DFT results

With r²SCAN with HSE06's shift, we obtain for non-crystalline Si₀.₆₃Zr₀.₂₃Al₀.₁₄O₀.₆₅N₀.₈₆ (remark: a learned potential made the glass) a calculated Tauc band gap of 3.73 eV and a n(633 nm) of 2.035. Calculations on amorphous Si52La40Ti8 oxide with r²SCAN (remark: a learned potential made the glass) yield a total dielectric constant (electronic + ionic) of 13.5. Calculations on non-crystalline (ZrO₂)₀.₅₄₁(TiO₂)₀.₃₇₈(Bi₂O₃)₀.₀₈₁ with r²SCAN+rVV10 (remark: a learned potential made the glass) yield a mass per unit volume of 5.583 g/cc, a Young's modulus of 116 GPa, an average cation coordination number of 6.17, an average bond distance of 2.103 Å and a formation energy per atom of -3.25 eV/atom. Calculations on non-crystalline (SiO₂)₀.₆₆₇(B₂O₃)₀.₁₇₃(P₂O₅)₀.₁₆ with r²SCAN (remark: a learned potential made the glass) yield a total dielectric constant (electronic + ionic) of 4.07. Calculations on non-crystalline In₁₅Ge₂₅Te₃₃Se₂₇ (at.%) with r²SCAN with HSE06's shift (remark: a learned potential made the glass) yield a n(1550 nm) of 3.682. With r²SCAN+rVV10, we obtain for amorphous Si56La36Ti8 oxide (remark: a learned potential made the glass) a mass per unit volume of 4.092 g/cc, a Young's modulus of 70.6 GPa, an average cation coordination number of 5.26, an average bond distance of 2.098 Å and a formation energy per atom of -3.31 eV/atom. With r²SCAN, we obtain for amorphous Ta40Si35Y25 oxynitride with 40% N (remark: a learned potential made the glass) a formation energy per atom of -2.323 eV/atom. With r²SCAN+rVV10, we obtain for non-crystalline C₅₆B₃₅H₉ (2.450 g/cc) (remark: a learned potential made the glass) a Young's modulus of 359 GPa, an average number of nearest neighbors per atom of 3.92, an average bond distance of 1.590 Å and a P of 4.5 GPa.